DFT results

With PBEsol, we obtain for the (100) ordered W0.5Mo1.5N surface in #44 (film 6.3 angstroms in thickness) a work function Φ of 4.06 eV. Calculations on Ni with PBEsol yield a cell parameter a of 3.462 Å, a volumetric mass density of 9.394 g/cm^3, an average nearest-neighbor distance of 2.448 Å and an average distance from Ni to its 12 nearest neighbors of 2.448 Å. Experimentally, Ni (Fm-3m) has a = 3.52 Å and a density of 8.9 g/cm³ (cubic, 293 K). Calculations on an aluminum substitutional on silicon (site 3 of 5) in SnSi5C6 in #8 (sublattice concentration 1/10) with PBE (remark: doubtful: it includes the strain energy of another functional's geometry) yield a ΔE_sub of 1.23 eV. With PBE0@PBE, we obtain for a 2D sheet of SnBaF4 in #129 (2 layers thick) a VBM depth below vacuum of 6.66 eV. Calculations on Pd4Co3 in #12 with EAM (force field) yield a Voigt–Reuss–Hill shear modulus of 54.86 GPa and an isotropic Young's modulus in the Voigt–Reuss–Hill (VRH) scheme of 150.4 GPa. With PBEsol, we obtain for MgCdS2 in P4/mmm an enthalpy of formation of -0.99 eV atom⁻¹. With r2SCAN, we obtain for a palladium substitutional on copper in L21 InCu2La (sublattice concentration 1/16) a cell parameter a of 6.864 Å, a mean dopant-site bond length (CN = 8) of 2.992 Å and a per-atom volume change ΔV/V0 of 0.474 %. Calculations on a neutral antimony antisite on the indium site (next to 1 P and 3 Sb) in ordered InP0.5As0.25Sb0.25 in #160 (32 atoms per supercell) with r2SCAN yield an average outward breathing displacement of the defect's nearest neighbours of 0.127 Å and a maximum displacement of a host atom from its unrelaxed position of 0.195 Å. With PBEsol, we obtain for a neutral nitrogen monovacancy (next to 2 In and 4 Y) in In2ScYN4 in #123 (32 atoms per supercell) an average outward breathing displacement of the defect's nearest neighbours of 0.003 Å and a maximum displacement of a host atom from its unrelaxed position of 0.087 Å. Calculations on the (001) surface of FeSiO3 in C2/c (9.9 Å film) with LDA yield an electron affinity of 5.26 eV. With PBE, we obtain for a neutral hafnium monovacancy (site 3 of 3) in Hf5CN4 in #166 (30 atoms per supercell) an average outward breathing displacement of the defect's nearest neighbours of 0.098 Å and a maximum displacement of a host atom from its unrelaxed position of 0.117 Å. Calculations on a phosphorus substitutional on nitrogen in Zr3CN in #161 (sublattice concentration 1/6) with r2SCAN yield a ΔE_sub of 1.77 eV. Calculations on the (010) surface of Ta2As3P in Cm (10.0 Å film) with PBEsol yield a work function Φ of 4.63 eV. With PBEsol, we obtain for a neutral nickel antisite on the zirconium site in ZnNi4Zr in #216 (24 atoms per supercell) an average outward breathing displacement of the defect's nearest neighbours of -0.065 Å and a maximum displacement of a host atom from its unrelaxed position of 0.225 Å. With PBE+D3(BJ), we obtain for a 2D sheet of Pt2HfS6 in #162 (1L) an electron affinity of 4.64 eV. Calculations on a neutral sulfur monovacancy (site 4 of 4) in ordered W0.75Mo0.25S2 in #25 (24 atoms per supercell) with PBE+D3(BJ) yield an average outward breathing displacement of the defect's nearest neighbours of -0.042 Å and a maximum displacement of a host atom from its unrelaxed position of 0.051 Å. Calculations on the (11-20) surface of MnNiSeTe in P3m1 (3.9 Å film) with PBE (remark: doubtful) yield an average nearest-neighbor distance of 2.465 Å, a film thickness t from the outermost nuclear positions of 2.777 Å and a shortest interatomic distance d_min of 2.394 Å. Calculations on neutral interstitial tin in MoSnS4 in #187 (24 atoms per supercell) with PBE yield a maximum local spin moment of 0.001 μ_B. Calculations on AuCa2As in #71 (biaxially strained by -3% in the ordered crystal's own (110) plane) with PBEsol yield a cell parameter a of 4.904 Å, a unit-cell edge length b of 5.153 Å and a unit-cell parameter c of 6.936 Å. Calculations on the (11-20) C7Si surface in #156 (film 6.6 angstroms in thickness) with Tersoff (force field) yield a surface energy σ of 0.70 J/m^2. Calculations on a 2D sheet of Sn5MgO6 in #25 (1L) with r2SCAN+D3(BJ) yield an enthalpy of formation of -1.48 eV atom⁻¹. With r2SCAN, we obtain for spinel Mg2SiO4 a cell parameter a of 8.052 Å. As measured, it has a = 8.065 Å (γ, spinel type (ringwoodite), single crystal). With MACE-MPA-0 (machine-learned potential), we obtain for the (010) NiCoSi2 surface in #31 (film 10.3 angstroms in thickness) a surface energy σ of 2.23 J/m^2. Calculations on Sb2Se3 in #62 with HSEsol yield a computed direct band gap of 1.234 eV. Measurements on Sb2Se3 (Pnma) find a smallest direct gap of 1.17 eV (orthorhombic, 298 K).